Task: estimate the r2SCAN result for Ca3SiN3H (C2/c).
Answer: formation energy from the elements -1.25 eV/atom